DFT results

When a Ga atom (neighbours O at 1.81, 1.82, 1.87 and 1.93 Å; nearest metal Ga at 2.91 Å; 3.95 Å from the defect) at an O vacancy (charge +2; the missing O was bonded to 4 In; nearest metals In at 2.1 Å, In at 2.2 Å, In at 2.5 Å, In at 2.7 Å and Ga at 3.7 Å) in amorphous indium gallium oxide with an atomic In:Ga ratio of 1:1 is calculated with LAK on r²SCAN geometries (remark: such values missed their lab check; a learned potential made the glass; the sign means little, as η is near 1), the C_Q(⁷¹Ga) is 14.5 MHz and the electric field gradient asymmetry parameter is 0.90. When the reaction SiH3* + H* → SiH2* + H2(g) (elimination from an adsorbed fragment; the group's H leaves with the other site's H) at two neighbouring atoms of a step's edge (Si-SiH3 and Si-H) on otherwise H-covered Si(001)-2×1 with unrebonded SB steps (4.73 nm² cell) is calculated with RPBE//r²SCAN+rVV10 (remark: not checked against measurements), the activation energy is 2.49 eV. When SiCl3OCH(CH2N(CH3)2)(CH3)* on Ni-terminated δ-Ni2Si(100) (b < a < c setting) is calculated with rev-vdW-DF2 (remark: this method missed its lab check), the adsorption energy E_ads (negative = bound) is -1.74 eV and the formation energy (against CH4(g), NH3(g), H2O(g), SiH4(g), HCl(g) and H2(g)) is -0.57 eV. When a 5-layer stack of WS2 in AbA BcB CbC BaB AbA stacking (stacking listed bottom to top, anions in uppercase) is calculated with r²SCAN+rVV10 (remark: not checked against measurements), the valence band maximum at the Γ point with respect to the top-surface vacuum level is -5.362 eV, the VBM weight on layer 1 from the bottom is 3 %, the VBM weight on layer 2 from the bottom is 16 %, the VBM weight on layer 3 from the bottom is 35 %, the VBM weight on layer 4 from the bottom is 36 % and the VBM weight on layer 5 from the bottom is 10 %. When the initial uptake of pentakis(dimethylamido)tantalum after the inhibitor butanethiol (100 Pa; a full layer wherever it stays) on bare Cu(111) versus amorphous SiO2 with 4.1 OH per nm² (precursor at 10 Pa) is calculated with transition-state theory on rev-vdW-DF2//r²SCAN+rVV10 (no better than guessing on published processes) (remark: this method missed its lab check on sticking probabilities; first steps on ideal surfaces, not a film's selectivity; one patch of a glass that a learned potential made; the limits are for a further step that takes 1 s or no time; the slab has a lower form; this approach missed its lab check on selectivity; uptake on Cu(111) is rough), the log10 uptake-rate ratio, Cu(111) over SiO2, at 150 °C (lower bound) is -44.9, the log10 uptake-rate ratio, Cu(111) over SiO2, at 250 °C (lower bound) is -39.9, the upper limit of log10 of the uptake rate on Cu(111) over that on SiO2 at 150 °C is -35.0 and the upper limit of log10 of the uptake rate on Cu(111) over that on SiO2 at 250 °C is -29.4. When B on N's site in alpha-Si3N4 (space group P31c) (on the 2a site with 3 Si neighbours at a mean 1.73 Å) is calculated with DD-RSH-CAM, the nearest-neighbour distance dNN of B (neighbour: Si), charge -1 is 1.85 Å, the B displacement from the ideal lattice site, charge state -1 is 0.04 Å, the nearest-neighbour distance dNN of B (neighbour: Si), charge -2 is 1.79 Å and the B displacement from the ideal lattice site, charge state -2 is 0.04 Å. We ran scalar-relativistic r²SCAN on an isolated neutral N–Pd atom pair (lowest-energy electronic solution found, head-on encounter, energy as ECM) (remark: not checked against measurements) and found that its apsis of the collision at 1 eV is 1.391 Å, its apsis of the collision at 3 eV is 1.330 Å, its apsis of the collision at 10 eV is 1.201 Å, its apsis of the collision at 30 eV is 1.031 Å, its apsis of the collision at 100 eV is 0.817 Å and its apsis of the collision at 300 eV is 0.631 Å. We ran scalar-relativistic r²SCAN on an isolated neutral Li–Ne atom pair (putative electronic ground state) and found that its energy of the HOMO with the atoms 0.6 Å apart is -2.75 eV, its energy of the HOMO with the atoms 0.7 Å apart is -2.86 eV, its energy of the HOMO with the atoms 0.8 Å apart is -2.92 eV, its energy of the HOMO with the atoms 0.9 Å apart is -2.93 eV, its energy of the HOMO with the atoms 1 Å apart is -2.92 eV and its energy of the HOMO with the atoms 1.1 Å apart is -2.91 eV. When a surface Si atom (bonded to 3 Co and 3 Si, and to Cl of the adsorbate; level with the adsorbate-free surface's top heavy atom) beside reacted SiH3Cl (split into SiH3 (on Co and Si) and Cl (on Co and Si)) on bare CoSi2(111) slab whose topmost trilayer is Si–Co–Si (coverage = 0.91/nm2) is calculated with r²SCAN ΔSCF on r²SCAN+rVV10 geometries (remark: its lab check passed, but had no case like this; other products may be lower), the Si 2p3/2 XPS peak position on a Fermi-referenced binding-energy scale calibrated with one measured line is 99.63 eV, the Si 2p3/2 binding energy shift relative to the substrate peak is 0.24 eV, the ΔBE_initial(Si 2p3/2) vs. substrate peak is 0.31 eV and the final-state contribution to the Si 2p3/2 core-level shift relative to the substrate peak is -0.07 eV. We ran rev-vdW-DF2 on the BCl3 adsorption complex on clean Cu(111) (intact molecule, surface coverage 1.14 nm^-2) (remark: the same calculation in r2SCAN+rVV10 missed its lab check) and found that its adsorption energy (negative if bound) is -0.41 eV. When the gas-phase reaction SnMe2(OH)2 → SnMe2(OH) + OH is calculated with PBE0-D3(BJ) (remark: not checked against measurements), the reaction enthalpy for bond cleavage at 298 K is 382.7 kJ mol⁻¹ and the reaction entropy at a temperature of 298 K and a pressure of 1 bar is 157 J/(mol K). We ran CCSD(T)//ωB97X-D3(BJ) on the electron-induced dipolar dissociation of gaseous BH2(CF3) into BH2⁺ and CF3⁻ (remark: not checked against measurements) and found that its Eth (thermochemical, 0 K) is 10.86 eV. We ran PBEsol + Boltzmann transport with a constant mean free path on LaPt4In (space group #216) (r²SCAN geometry) (remark: the same calculation in r2SCAN missed its lab check; the mean Hall coefficient's sign depends on the scattering that is assumed) and found that its weak-field ordinary Hall coefficient at 295 K is -0.540 ×10⁻¹⁰ m³/C. We ran r²SCAN+rVV10 on the Fe_Ti–V_O pair at a (100)-oriented 180° domain wall of tetragonal PbTiO3 (a and b fixed to the SrTiO3 lattice, charge state +1, defect pair at (0.5, 0.5, 0.5) and (0.5, 0, 0.5) in the nonpolar parent cell, wall area 65 Å² per pair, wall kept planar during motion) (remark: not checked against measurements; uncorrected for its images' field, which can attract the wall) and found that its activation energy of the single wall step that crosses the defect, taken in the easier direction is 0.222 eV, its energy barrier for the domain wall to step through the defect in the harder direction is 0.223 eV, its overall activation energy for the domain wall to cross the defect, easier direction is 0.603 eV and its ΔE_barrier for the DW to pass the defect, overall, harder direction is 0.604 eV. We ran r²SCAN + a Boltzmann size-effect model on Au3Cd (space group #221) ((110) single crystal, transport along [001], fully diffuse surface scattering (p = 0)) (remark: not checked against measurements; its bulk resistivity comes from a calculation that missed its lab check) and found that its thin-film resistivity at 295 K and 5 nm thickness is 15.7 μΩ cm, its thin-film resistivity at 295 K and 10 nm thickness is 10.9 μΩ cm and its thin-film resistivity at 295 K and 20 nm thickness is 8.44 μΩ cm. When the reaction O-WF5* + H2O → O-WF4(OH)* + HF (co-reactant's ligand exchange; following O-H* + WF6 → O-WF5* + HF; the grafted W is bonded to one O of the surface) on α-cristobalite SiO2(101) surface with a single-silanol density of 4.9 nm⁻² (1.63 nm² simulation cell) is calculated with rev-vdW-DF2//r²SCAN+rVV10 (remark: r2SCAN+rVV10 missed its lab check on barriers), the activation energy with respect to the adsorbed reactant is 0.87 eV, the saddle-point energy relative to the separated reactants is 0.18 eV, the reverse activation energy from the adsorbed products is 0.00 eV and the overall energy barrier including desorption (largest rise from any state to a later one) is 0.87 eV.